Calculated properties

r2SCAN+rVV10 predicts that the reaction Si-O + HCl → Si-Cl + H-O of one molecule with one Si-O bond in a-Si4O5N2 (at one 1.64 Å bond picked for a low transition state and for a low product, with the attacked Si bonded to 3 O and 1 N, and the leaving O to 2 Si at an angle of 94° to the bond, with the molecule beside it, before it reacts) (remark: a learned potential made the glass) has a distance from the attacked Si to the leaving O of 1.64 Å, a distance from the attacked Si to the molecule's Cl of 3.96 Å, a distance from the molecule's Cl to the transferred H of 1.30 Å and a distance from the leaving O to the transferred H of 3.90 Å.
r2SCAN+rVV10 gives the reaction Si-O + HBr → Si-Br + H-O of one molecule with one Si-O bond in organosilicate glass (SiCOH) with one methyl group to three Si (modelled as Si30C10O55H30) (at one 1.63 Å bond picked as typical, with the attacked Si bonded to 3 O and 1 C, and the leaving O to 2 Si at an angle of 144° to the bond, with the molecule beside it, before it reacts) (remark: the glass is a bond-switching model) a distance from the attacked Si to the leaving O of 1.63 Å, a distance from the attacked Si to the molecule's Br of 3.64 Å, a distance from the molecule's Br to the transferred H of 1.43 Å and a distance from the leaving O to the transferred H of 3.39 Å.
r2SCAN+rVV10 gives the reaction Si-O + CH3OH → Si-OCH3 + H-O of one molecule with one Si-O bond in a-HfSiO4 (at one 1.66 Å bond picked as typical, with the attacked Si bonded to 4 O, and the leaving O to 1 Si and 2 Hf at angles of 100° and 101° to the bond, with the molecule beside it, before it reacts) (remark: a learned potential made the glass; other bonds change too) a distance from the attacked Si to the leaving O of 1.66 Å, a distance from the attacked Si to the molecule's O of 2.80 Å, a distance from the molecule's O to the transferred H of 0.99 Å and a distance from the leaving O to the transferred H of 3.31 Å.